Computed values

trigonal SrMnAsO<sub>6</sub> in P312, neutral native oxygen interstitial, calculated in a cell of 27 atoms by OFR2 (remark: doubtful: the run may have ended in a false, metastable or unconverged electronic or spin state) -> density of states within about 0.4 eV of the Fermi level 0.325 states/eV per atom, spin polarisation near the Fermi level 65.33 %, net spin moment of the cell 7.219 μB, largest spin moment on one atom 2.439 μB
rock-salt InSe in Fm-3m, strontium atom occupying an indium lattice site, 1 out of 16 by PBEsol -> density of states within about 0.4 eV of the Fermi level 0.434 states/eV per atom
tetragonal Ca<sub>5</sub>Mg in P4/mmm, neutral oxygen interstitial, calculated in a cell of 24 atoms by HSE06 -> density of states within about 0.4 eV of the Fermi level 0.813 states/eV per atom
Lu4Ru7Ge6 in Im-3m, neutral Ru-on-Lu antisite, 34-atom cell by r²SCAN+SOC -> density of states within about 0.4 eV of the Fermi level 0.686 states/eV per atom